Simulation summary

1. LaNiGe2Si (I4mm, No. 107): PBEsol room-temperature resistivity 12.4 micro-ohm cm
2. TaTiMo2 (C2/m, No. 12): r²SCAN room-temperature resistivity 16.2 micro-ohm cm
3. RuRh2Pt (I4/mmm, No. 139): PBEsol room-temperature resistivity 7.7 micro-ohm cm
4. MgScB4 (Pmma, No. 51), (2+2) SL: PBEsol room-temperature resistivity 11.3 micro-ohm cm
5. rocksalt hafnium carbide (Fm-3m, No. 225): r²SCAN room-temperature resistivity 13.3 micro-ohm cm; vs observed: resistivity = 40 μΩ cm (ceramic)
6. Ru3Al5 (Amm2): PBEsol room-temperature resistivity 96.7 micro-ohm cm
7. SiW (P4/nmm, No. 129): PBEsol room-temperature resistivity 15.2 micro-ohm cm
8. Nb6CN5 (Amm2, No. 38): PBEsol room-temperature resistivity 19.8 micro-ohm cm